DFT results

According to harmonic transition-state theory on RPBE//rev-vdW-DF2, the decomposition of CH$_2$OH* into CHOH* and H* over Si/Ti-terminated TiSi$_2$(131) in the C54 phase (lattice constants ordered a < b < c) has a log10 of the forward rate coefficient in s⁻¹ at 200 °C of 2.9, a log10 of the forward rate coefficient in s⁻¹ at 300 °C of 4.6, a log10 of the forward rate coefficient in s⁻¹ at 400 °C of 5.8 and a log10 of the backward rate constant in site⁻¹ s⁻¹ at 300 °C and unit coverages of 7.6. According to harmonic transition-state theory on RPBE//rev-vdW-DF2, the reaction Ir(acac)(CO)2* → Ir(CH3C(O)CC(CH3)O)(CO)2* + H* on Ir(211) precovered with 5.5 H per nm² (1.82 nm² cell, acac: acetylacetonate) (remark: an adsorbed state may be short-lived; the barrier may be far too high, as the path may not begin at the reactant's lowest pose; may be too fast, as any rise to the separated fragments isn't counted) has a log10 of the forward rate coefficient in s⁻¹ at 200 °C of 8.3, a log10 of the forward rate coefficient in s⁻¹ at 300 °C of 9.2 and a log10 of the forward rate coefficient in s⁻¹ at 400 °C of 9.9. At the harmonic transition-state theory on rev-vdW-DF2 level, H transfer from adsorbed cyclo[CH$_2$CH$_2$CH$_2$CHCHCH] to the Pt(111) surface to form adsorbed chd (chd: 1,3-cyclohexadiene) (remark: this method missed its lab check on barriers) shows a log10 of the forward rate coefficient in s⁻¹ at 200 °C of 5.8, a log10 of the forward rate coefficient in s⁻¹ at 300 °C of 7.2, a log10 of the forward rate coefficient in s⁻¹ at 400 °C of 8.1 and a log10 of the backward rate constant in site⁻¹ s⁻¹ at 300 °C and unit coverages of 4.5. At the harmonic transition-state theory on rev-vdW-DF2 level, the reaction Mo(PF3)* → Mo* + PF3* on Mo/N-terminated β-Mo2N(001) (remark: this method missed its lab check on barriers; further bonds break past the saddle) shows a log10 of the forward rate coefficient in s⁻¹ at 200 °C of 10.3, a log10 of the forward rate coefficient in s⁻¹ at 300 °C of 10.6, a log10 of the forward rate coefficient in s⁻¹ at 400 °C of 10.8 and a log10 of the backward rate constant in site⁻¹ s⁻¹ at 300 °C and unit coverages of 12.7. At the harmonic transition-state theory on RPBE//rev-vdW-DF2 level, the decomposition of surface-bound Al(CH$_3$)F to surface-bound AlF and CH$_3$ on aluminum-terminated Ni$_2$Al$_3$(10-11) (remark: the barrier may be too low, as DFT didn't follow the whole path) shows a log10 of the forward rate coefficient in s⁻¹ at 200 °C of 7.5, a log10 of the forward rate coefficient in s⁻¹ at 300 °C of 8.4, a log10 of the forward rate coefficient in s⁻¹ at 400 °C of 9.1 and a log10 of the backward rate constant in site⁻¹ s⁻¹ at 300 °C and unit coverages of 4.5. At the harmonic transition-state theory on optB88-vdW//rev-vdW-DF2 level, Ta(NH$_2$)I$_5$(ads) → TaI$_5$(ads) + NH$_2$(ads) on ε-TaN(10-11) (N termination) (remark: the same calculation in rev-vdW-DF2 missed its lab check on barriers; the path may rise further; only an estimate, as no saddle converged; a reactant or product has no intact minimum) shows a log10 of the forward rate coefficient in s⁻¹ at 200 °C of 9.9, a log10 of the forward rate coefficient in s⁻¹ at 300 °C of 10.4 and a log10 of the forward rate coefficient in s⁻¹ at 400 °C of 10.6. According to harmonic transition-state theory on rev-vdW-DF2, the elementary step AlCl3(ads) + CuI(ads) → AlCl3I(ads) + Cu(ads) on η2-CuAl(001) (Al/Cu termination, axes b < c < a) (remark: this method missed its lab check on barriers; the barrier may be too low, as DFT didn't follow the whole path) has a log10 of the forward rate coefficient in s⁻¹ per surface site at 200 °C, for unit coverages of the reactants of -4.1, a log10 of the forward rate coefficient in s⁻¹ per surface site at 300 °C, for unit coverages of the reactants of -1.2, a log10 of the forward rate coefficient in s⁻¹ per surface site at 400 °C, for unit coverages of the reactants of 0.8 and a log10 of the backward rate constant in site⁻¹ s⁻¹ at 300 °C and unit coverages of 4.7. According to harmonic transition-state theory on RPBE//rev-vdW-DF2, the reaction Ru(Me-amd)2(CO)2* → Ru(CH3NC(CH3)NCH2)(Me-amd)(CO)2* + H* on Ru(0001) precovered with 10.1 H per nm² (1.59 nm² cell, Me-amd: N,N'-dimethylacetamidinate) (remark: a stray imaginary mode, so a lower structure may lie near; the search may have missed a lower arrangement of the layer; may be too fast, as any rise to the separated fragments isn't counted; the reactant is unbound in this method, so this means little) has a log10 of the forward rate coefficient in s⁻¹ at 200 °C of 7.6, a log10 of the forward rate coefficient in s⁻¹ at 300 °C of 8.7 and a log10 of the forward rate coefficient in s⁻¹ at 400 °C of 9.4. At the harmonic transition-state theory on optB88-vdW//rev-vdW-DF2 level, surface decomposition of AlH$_2$I* to AlHI* + H* on the Al termination of NiAl(100) (remark: the same calculation in rev-vdW-DF2 missed its lab check on barriers) shows a log10 of the forward rate coefficient in s⁻¹ at 200 °C of 10.0, a log10 of the forward rate coefficient in s⁻¹ at 300 °C of 10.7, a log10 of the forward rate coefficient in s⁻¹ at 400 °C of 11.1, a log10 of the backward rate constant in site⁻¹ s⁻¹ at 300 °C and unit coverages of 8.9 and a log10 of the reactive sticking probability at 300 °C of 0.0. According to harmonic transition-state theory on RPBE//rev-vdW-DF2, cyclo[CH$_2$CH$_2$CH$_2$CH$_2$CH]* → cyclo[CH$_2$CH$_2$CH$_2$CHCH]* + H* on Cu(111) has a log10 of the forward rate coefficient in s⁻¹ at 200 °C of 7.1, a log10 of the forward rate coefficient in s⁻¹ at 300 °C of 8.1, a log10 of the forward rate coefficient in s⁻¹ at 400 °C of 8.9 and a log10 of the backward rate constant in site⁻¹ s⁻¹ at 300 °C and unit coverages of 5.9. At the harmonic transition-state theory on rev-vdW-DF2 level, the Al(C$_2$H$_5$)$_3$* fragmentation step giving Al(C$_2$H$_5$)$_2$* + C$_2$H$_5$* on a RuAl(110) slab with an Al/Ru mixed termination (remark: this method missed its lab check on barriers) shows a log10 of the forward rate coefficient in s⁻¹ at 200 °C of 9.7, a log10 of the forward rate coefficient in s⁻¹ at 300 °C of 10.3, a log10 of the forward rate coefficient in s⁻¹ at 400 °C of 10.8, a log10 of the backward rate constant in site⁻¹ s⁻¹ at 300 °C and unit coverages of 7.1 and a log10 of the reactive sticking probability at 300 °C of 0.0. At the harmonic transition-state theory on RPBE//rev-vdW-DF2 level, the reaction CoCp(CO)2* → CoCp(CO)* + CO* on Si-terminated CoSi2(111) precovered with 16.1 Si per nm² (simulation cell of 1.49 nm² in the surface plane) (remark: may be too fast, as any rise to the separated fragments isn't counted; the reactant is unbound in this method, so this means little) shows a log10 of the forward rate coefficient in s⁻¹ at 200 °C of 6.2, a log10 of the forward rate coefficient in s⁻¹ at 300 °C of 7.5 and a log10 of the forward rate coefficient in s⁻¹ at 400 °C of 8.4. According to harmonic transition-state theory on optB88-vdW//rev-vdW-DF2, AlClI$_3$* → AlI$_3$* + Cl* on θ-CuAl$_2$(101) (Al/Cu-terminated) (remark: the same calculation in rev-vdW-DF2 missed its lab check on barriers; the path may rise further; only an estimate, as no saddle converged; further bonds break past the saddle) has a log10 of the forward rate coefficient in s⁻¹ at 200 °C of 9.6, a log10 of the forward rate coefficient in s⁻¹ at 300 °C of 10.1, a log10 of the forward rate coefficient in s⁻¹ at 400 °C of 10.5 and a log10 of the backward rate constant in site⁻¹ s⁻¹ at 300 °C and unit coverages of 4.7. At the harmonic transition-state theory on rev-vdW-DF2 level, the reaction SiH2I2* → SiH2I* + I* on Si-terminated MnP-type RhSi(011) (axes b < a < c) precovered with 4.4 PF3 per nm² (simulation cell of 1.58 nm² in the surface plane) (remark: this method missed its lab check on clean surfaces' barriers) shows a log10 of the forward rate coefficient in s⁻¹ at 200 °C of -0.4, a log10 of the forward rate coefficient in s⁻¹ at 300 °C of 1.7, a log10 of the forward rate coefficient in s⁻¹ at 400 °C of 3.2, a log10 of the backward rate constant in site⁻¹ s⁻¹ at 300 °C and unit coverages of -0.7 and a log10 of the unblocked reaction probability per gas-surface encounter at 300 °C (no blocking by the layer) of -12.5. According to harmonic transition-state theory on RPBE//rev-vdW-DF2, dissociation of adsorbed CCHCHCHCHC into 2 adsorbed CHCHC on the Si-terminated Mo$_5$Si$_3$(110) surface has a log10 of the forward rate coefficient in s⁻¹ at 200 °C of -3.7, a log10 of the forward rate coefficient in s⁻¹ at 300 °C of -0.7, a log10 of the forward rate coefficient in s⁻¹ at 400 °C of 1.3 and a log10 of the backward rate constant in site⁻¹ s⁻¹ at 300 °C and unit coverages of 4.9. At the harmonic transition-state theory on r2SCAN+rVV10//rev-vdW-DF2 level, the reaction H2* + Cl* → HCl* + H* on Si-terminated IrSi(011) (axes b < a < c) precovered with 8.9 Cl per nm² (1.57 nm² cell) (remark: the same calculation in rev-vdW-DF2 missed its lab check on clean surfaces' barriers) shows a log10 of the forward rate coefficient in s⁻¹ per surface site at 200 °C, for unit coverages of the reactants of 6.6, a log10 of the forward rate coefficient in s⁻¹ per surface site at 300 °C, for unit coverages of the reactants of 7.7, a log10 of the forward rate coefficient in s⁻¹ per surface site at 400 °C, for unit coverages of the reactants of 8.5 and a log10 of the backward rate constant in site⁻¹ s⁻¹ at 300 °C and unit coverages of 2.6. According to harmonic transition-state theory on rev-vdW-DF2, the reaction Mo(CH2CHCH2)Cp(CO)2* → Mo(CH2CCH2)Cp(CO)2* + H* on Mo(111) (remark: this method missed its lab check on barriers; the barrier may be far too high, as the path may not begin at the reactant's lowest pose) has a log10 of the forward rate coefficient in s⁻¹ at 200 °C of 5.0, a log10 of the forward rate coefficient in s⁻¹ at 300 °C of 6.5, a log10 of the forward rate coefficient in s⁻¹ at 400 °C of 7.6, a log10 of the backward rate constant in site⁻¹ s⁻¹ at 300 °C and unit coverages of 1.0 and a log10 of the reactive sticking probability at 300 °C of 0.0. At the harmonic transition-state theory on optB88-vdW//rev-vdW-DF2 level, the reaction Pt(CH3)3(Cp)* → Pt(cyclo[CCHCHCHCH])(CH3)3* + H* on Si-terminated PtSi(011) (axes b < a < c) precovered with 2.5 H per nm² (simulation cell of 1.58 nm² in the surface plane) (remark: the same calculation in rev-vdW-DF2 missed its lab check on clean surfaces' barriers; may be too fast, as any rise to the separated fragments isn't counted) shows a log10 of the forward rate coefficient in s⁻¹ at 200 °C of 6.9, a log10 of the forward rate coefficient in s⁻¹ at 300 °C of 7.8 and a log10 of the forward rate coefficient in s⁻¹ at 400 °C of 8.5. At the harmonic transition-state theory on rev-vdW-DF2 level, RhF$_4$* dissociation to RhF$_3$* and F* on the Al/Rh-terminated RhAl(110) surface at a preadsorbed C coverage of 7.9 nm⁻² (simulation cell of 1.01 nm² in the surface plane) (remark: this method missed its lab check on clean surfaces' barriers; the surface itself rearranges; the layer rearranges into a lower form than its reference; the layer has a lower arrangement that the search missed; counts from the reactant's rearranged layer; may include a further rebuilding of the surface; the layer is metastable; no saddle was found on the path; further bonds break past the saddle) shows a log10 of the forward rate coefficient in s⁻¹ at 200 °C of 13.0, a log10 of the forward rate coefficient in s⁻¹ at 300 °C of 13.1 and a log10 of the forward rate coefficient in s⁻¹ at 400 °C of 13.1. At the harmonic transition-state theory on r2SCAN+rVV10//rev-vdW-DF2 level, the H-transfer step from adsorbed CH$_3$CH$_2$I to the Ni(111) surface, CH$_3$CH$_2$I* → CH$_3$CHI* + H* (remark: the same calculation in rev-vdW-DF2 missed its lab check on barriers; the path may rise further; only an estimate, as no saddle converged; a reactant or product has no intact minimum; further bonds break past the saddle) shows a log10 of the forward rate coefficient in s⁻¹ at 200 °C of 9.3, a log10 of the forward rate coefficient in s⁻¹ at 300 °C of 9.7, a log10 of the forward rate coefficient in s⁻¹ at 400 °C of 9.9 and a log10 of the reactive sticking probability at 300 °C of 0.0. At the harmonic transition-state theory on RPBE//rev-vdW-DF2 level, the reaction COOH* → CO2* + H* on Rh(211) precovered with 5.6 CO per nm² (1.07 nm² cell) (remark: the barrier may be too high, as the path starts above the reactants' lowest state) shows a log10 of the forward rate coefficient in s⁻¹ at 200 °C of 2.8, a log10 of the forward rate coefficient in s⁻¹ at 300 °C of 4.6, a log10 of the forward rate coefficient in s⁻¹ at 400 °C of 5.9 and a log10 of the backward rate constant in site⁻¹ s⁻¹ at 300 °C and unit coverages of -1.4. According to harmonic transition-state theory on optB88-vdW//rev-vdW-DF2, the reaction ScCp2Cl* → Sc(cyclo[CCHCHCHCH])CpCl* + H* on Al/Sc-terminated Al3Sc(111) precovered with 6.9 Cl per nm² (simulation cell of 2.03 nm² in the surface plane) (remark: the same calculation in rev-vdW-DF2 missed its lab check on clean surfaces' barriers; an adsorbed state may be short-lived; may be too fast, as any rise to the separated fragments isn't counted) has a log10 of the forward rate coefficient in s⁻¹ at 200 °C of 0.2, a log10 of the forward rate coefficient in s⁻¹ at 300 °C of 2.2 and a log10 of the forward rate coefficient in s⁻¹ at 400 °C of 3.7. At the harmonic transition-state theory on optB88-vdW//rev-vdW-DF2 level, the elementary step MoO* → Mo* + O* on the Si-terminated Mo$_3$Si(110) surface bearing 14.8 pre-adsorbed Si per nm² (simulation cell of 1.35 nm² in the surface plane) (remark: the same calculation in rev-vdW-DF2 missed its lab check on clean surfaces' barriers; the surface itself rearranges; an adsorbed state may be short-lived; the layer has a lower arrangement that the search missed; the barrier may be too high, as the path starts above the reactants' lowest state; the saddle has no imaginary mode on a rigid slab; a lower path, on which other bonds change too, may exist) shows a log10 of the forward rate coefficient in s⁻¹ at 200 °C of 5.1, a log10 of the forward rate coefficient in s⁻¹ at 300 °C of 6.4 and a log10 of the forward rate coefficient in s⁻¹ at 400 °C of 7.4. At the harmonic transition-state theory on r2SCAN+rVV10//rev-vdW-DF2 level, C$_2$H$_2$* → 2 CH* on the Si-terminated HfSi(210) surface (b < c < a) (remark: the same calculation in rev-vdW-DF2 missed its lab check on barriers) shows a log10 of the forward rate coefficient in s⁻¹ at 200 °C of 0.3, a log10 of the forward rate coefficient in s⁻¹ at 300 °C of 2.6, a log10 of the forward rate coefficient in s⁻¹ at 400 °C of 4.2, a log10 of the backward rate constant in site⁻¹ s⁻¹ at 300 °C and unit coverages of 1.1 and a log10 of the reactive sticking probability at 300 °C of 0.0. According to harmonic transition-state theory on optB88-vdW//rev-vdW-DF2, the reaction TiCpCl3* → TiCpCl2* + Cl* on Si/Ti-terminated Ti5Si3(0001) (remark: the same calculation in rev-vdW-DF2 missed its lab check on barriers; the program warned about an electronic state; the path may rise further; it probably has a faster way to split; only an estimate, as no saddle converged) has a log10 of the forward rate coefficient in s⁻¹ at 200 °C of 12.2, a log10 of the forward rate coefficient in s⁻¹ at 300 °C of 12.2, a log10 of the forward rate coefficient in s⁻¹ at 400 °C of 12.2 and a log10 of the reactive sticking probability at 300 °C of 0.0. According to harmonic transition-state theory on r2SCAN+rVV10//rev-vdW-DF2, the reaction Ni(CH3NC(CH3)NCH2)(Me-amd)* → Ni(Me-amd)* + CH3NC(CH3)NCH2* on Ni/Si-terminated NiSi(010) (axes b < a < c) (Me-amd: N,N'-dimethylacetamidinate) (remark: the same calculation in rev-vdW-DF2 missed its lab check on barriers; the surface itself rearranges; the path may rise further; only an estimate, as no saddle converged) has a log10 of the forward rate coefficient in s⁻¹ at 200 °C of 12.1, a log10 of the forward rate coefficient in s⁻¹ at 300 °C of 12.1, a log10 of the forward rate coefficient in s⁻¹ at 400 °C of 12.0 and a log10 of the backward rate constant in site⁻¹ s⁻¹ at 300 °C and unit coverages of -0.3. At the harmonic transition-state theory on optB88-vdW//rev-vdW-DF2 level, the Langmuir–Hinshelwood step H$_2$* + Br* → HBr* + H* on Hf/N-terminated HfN(100) (remark: the same calculation in rev-vdW-DF2 missed its lab check on barriers; a lower path, on which other bonds change too, may exist; freeing the products takes more than this barrier; the path's real top is probably higher; probably too high; only an estimate, as no saddle converged; a reactant or product has no intact minimum) shows a log10 of the forward rate coefficient in s⁻¹ per surface site at 200 °C, for unit coverages of the reactants of -7.2, a log10 of the forward rate coefficient in s⁻¹ per surface site at 300 °C, for unit coverages of the reactants of -3.8 and a log10 of the forward rate coefficient in s⁻¹ per surface site at 400 °C, for unit coverages of the reactants of -1.4. At the harmonic transition-state theory on r2SCAN+rVV10//rev-vdW-DF2 level, the reaction SiCl4* → SiCl3* + Cl* on Co/Si-terminated CoSi(100) precovered with 1.3 iPr-amd per nm² (1.56 nm² cell, iPr-amd: N,N'-diisopropylacetamidinate) (remark: the same calculation in rev-vdW-DF2 missed its lab check on clean surfaces' barriers; DFT didn't follow the whole path; the slab's lower magnetic state isn't used; may be too fast, as any rise to the separated fragments isn't counted) shows a log10 of the forward rate coefficient in s⁻¹ at 200 °C of 6.5, a log10 of the forward rate coefficient in s⁻¹ at 300 °C of 7.6 and a log10 of the forward rate coefficient in s⁻¹ at 400 °C of 8.3. At the harmonic transition-state theory on RPBE//rev-vdW-DF2 level, the reaction ZrCl4* → ZrCl3* + Cl* on Al-terminated D023-ZrAl3(110) shows a log10 of the forward rate coefficient in s⁻¹ at 200 °C of 4.9, a log10 of the forward rate coefficient in s⁻¹ at 300 °C of 6.4, a log10 of the forward rate coefficient in s⁻¹ at 400 °C of 7.5, a log10 of the backward rate constant in site⁻¹ s⁻¹ at 300 °C and unit coverages of 8.7 and a log10 of the reactive sticking probability at 300 °C of -2.0. According to harmonic transition-state theory on r2SCAN+rVV10//rev-vdW-DF2, the reaction Al(CH3)3* → Al(CH3)2* + CH3* on Al/Co-terminated CoAl(110) precovered with 6.6 CH3 per nm² (0.91 nm² cell) (remark: the same calculation in rev-vdW-DF2 missed its lab check on clean surfaces' barriers; the layer rearranges into a higher form than its reference, and a lower one may exist; only an estimate, as no saddle converged; the slab's lower magnetic state isn't used; DFT didn't follow the whole path) has a log10 of the forward rate coefficient in s⁻¹ at 200 °C of -5.9, a log10 of the forward rate coefficient in s⁻¹ at 300 °C of -3.2, a log10 of the forward rate coefficient in s⁻¹ at 400 °C of -1.3 and a log10 of the unblocked reaction probability per gas-surface encounter at 300 °C (no blocking by the layer) of -15.5.